First-principles data

Q: What does ωB97M-V/SMD//B3LYP-D4 with no outer waters give for aqueous-phase [Ba(C2HO4)(H2O)7]+ (tricapped trigonal prismatic, singlet, ligand bound by 2 carboxyl O, protonated at carboxyl O; ligand, in any protonation state: oxalate)?
A: The Ba charge in Knizia's intrinsic atomic orbital scheme is 1.81 e, the intrinsic-atomic-orbital partial charge of the oxalate ligand is -0.94 e, the IAO group charge averaged over the water ligands is 0.02 e and the q_IAO(most positive H) is 0.432 e.